formula	space group	case	functional	energy difference ΔE with respect to the unstrained lattice [meV per atom]	average in-plane stress (tensile positive) [GPa]
HfWC₂	R-3m	+2.4% biaxial strain parallel to (11-20), zero out-of-plane strain	PET-MAD-S 1.6 (machine-learned potential)	23.78	13.43